Q: What does MACE-MPA-0 (machine-learned potential) give for a 2D sheet of S3SeSn4Te4?
A: The mixing enthalpy ΔH_mix with respect to SnSeTe and SnSTe in the same 2D structure is 0.569 meV atom⁻¹.